Computed values

Ni2ZnAl [Fm-3m], (110)-oriented surface by RPBE (remark: on (110), O next to Al and Ni, H to Ni) -> DFT-RPBE energy of side-by-side H2O dissociation products -0.64 eV